DFT results

With r2SCAN, we obtain for HfGe (No. 63) a root-mean-square Fermi velocity of 5.78 10⁵ m/s, a plasma frequency along a of 3.82 eV, a plasma frequency along b of 3.39 eV and a plasma frequency along c of 4.07 eV.
With r2SCAN, we obtain for Ba2Nb5O9 (P4/mmm) a root-mean-square Fermi velocity of 5.75 10⁵ m/s, a plasma frequency along a of 3.65 eV, a plasma frequency along b of 3.65 eV and a plasma frequency along c of 1.18 eV.
With r2SCAN, we obtain for 312 MAX phase Ti3GeC2 a root-mean-square Fermi velocity of 5.20 10⁵ m/s and a ratio of the middle to the lowest plasma frequency of 1.1.
Calculations on CsHgZnF6 (P42/mmc) with r2SCAN yield a root-mean-square Fermi velocity of 3.73 10⁵ m/s, a plasma frequency along a of 2.65 eV, a plasma frequency along b of 2.65 eV and a plasma frequency along c of 2.51 eV.
Calculations on ScCoSb (No. 216) with r2SCAN yield a root-mean-square Fermi velocity of 2.56 10⁵ m/s, a plasma frequency along a of 3.05 eV, a plasma frequency along b of 3.05 eV and a plasma frequency along c of 3.05 eV.
With r2SCAN, we obtain for CrB-type YSi a root-mean-square Fermi velocity of 5.10 10⁵ m/s, a plasma frequency along a of 2.09 eV, a plasma frequency along b of 2.84 eV and a plasma frequency along c of 5.63 eV.
Calculations on half-Heusler NbCoSb with r2SCAN yield a root-mean-square Fermi velocity of 2.21 10⁵ m/s, a plasma frequency along a of 3.02 eV, a plasma frequency along b of 3.02 eV and a plasma frequency along c of 3.02 eV.
Calculations on Hf2TlC (No. 194) with r2SCAN yield a root-mean-square Fermi velocity of 7.31 10⁵ m/s, a plasma frequency along a of 4.96 eV, a plasma frequency along b of 4.96 eV and a plasma frequency along c of 1.85 eV.
With r2SCAN, we obtain for MgGa4Al3 (No. 123) a root-mean-square Fermi velocity of 14.35 10⁵ m/s.
With r2SCAN, we obtain for As2Te (No. 164) a root-mean-square Fermi velocity of 15.14 10⁵ m/s, a plasma frequency along a of 10.67 eV, a plasma frequency along b of 10.67 eV and a plasma frequency along c of 10.77 eV.
Calculations on YRuGeH (No. 129) with r2SCAN yield a root-mean-square Fermi velocity of 3.46 10⁵ m/s and a ratio of the middle to the lowest plasma frequency of 1.9.
Calculations on CrRu (No. 51) with r2SCAN yield a root-mean-square Fermi velocity of 2.58 10⁵ m/s.
With r2SCAN, we obtain for Ag3Cd3In (No. 107) a root-mean-square Fermi velocity of 13.69 10⁵ m/s.
With r2SCAN, we obtain for B2 IrAl a root-mean-square Fermi velocity of 7.38 10⁵ m/s, a plasma frequency along a of 4.38 eV, a plasma frequency along b of 4.38 eV and a plasma frequency along c of 4.38 eV.
Calculations on Sc2NSe (No. 194) with r2SCAN yield a root-mean-square Fermi velocity of 3.93 10⁵ m/s, a plasma frequency along a of 4.24 eV, a plasma frequency along b of 4.24 eV and a plasma frequency along c of 1.03 eV.
Calculations on B19 WIr (Pmma) with r2SCAN yield a root-mean-square Fermi velocity of 6.46 10⁵ m/s, a plasma frequency along a of 6.46 eV, a plasma frequency along b of 7.01 eV and a plasma frequency along c of 6.26 eV.